First-principles data

compound & space group & case & method & remark & result \\
\hline
Cs$_6$CdCl$_8$ & Fm$\bar{3}$m, cubic & - & r2SCAN+rVV10 & - & magnetic moment per atom 0.00 μB per atom \\
La$_6$IrGa$_2$ & P$\bar{6}$2m, hexagonal & - & r2SCAN & - & ΔH$_f$ -0.54 eV per atom \\
AgMn14S14I & I-4 & - & HSE06 & - & average volume per atom 22.9 Å^3/atom \\
Cs$_3$K(TeO$_3$)$_2$ & P$\bar{3}$m1, trigonal & (0001) facet & r2SCAN+rVV10 & about 0.5 eV more on a face of like energy & semilocal EA 0.35 eV; ionization energy (IE) calculated with a semilocal XC functional 4.11 eV \\
CaBe$_2$N$_2$ & P2$_1$/c, monoclinic & - & HSEsol & - & magnetic moment per atom 0.00 μB per atom \\
CoNi$_2$B$_3$ & Cmcm, orthorhombic & - & r2SCAN & - & ΔH$_f$ -0.25 eV per atom \\
Ca3MnN3 & P63/m & - & r2SCAN & - & modulus of rigidity (G) 50 GPa; Young modulus 126 GPa \\
inverse spinel magnesium gallate & P4$_1$22, tetragonal & (110) facet & r2SCAN & - & surface energy γ 1.35 J/m² \\
NaZrIr5Si2 & P4/mmm & - & r2SCAN & - & magnetic moment per atom 0.00 μB per atom \\
Li$_2$InTe$_2$ & P$\bar{3}$m1, trigonal & - & r2SCAN & - & average volume per atom 26.3 Å^3/atom \\
KScOF$_2$ & P4/mmm, tetragonal & - & r2SCAN & - & magnetic moment per atom 0.00 μB per atom \\
LiBeGa3As4 & I222 & - & r2SCAN & - & mass per unit volume 4.90 g/cc; E$_{compound}$ − E$_{competing}$ phases 46 meV/atom; atomization energy per atom 3.27 eV per atom \\
Tl$_2$YSb$_4$O$_{12}$Cl & Cm, monoclinic & - & r2SCAN+rVV10 & - & mass per unit volume 7.11 g/cc; E$_{compound}$ − E$_{competing}$ phases 91 meV/atom; atomization energy per atom 4.52 eV per atom \\
Ba3SrSi2 & P21/m & (001) surface & PBEsol & - & surface energy γ 0.51 J/m² \\
Ta2Ru4SnGe & I41/amd & (213) surface & r2SCAN & - & WF 4.28 eV \\
Bi2O(SeO3)(SeO4) & C2/c & - & r2SCAN+rVV10, at 300 K with vibrations & - & vibrationally corrected r²SCAN volume at room temperature 14.70 Å^3/atom \\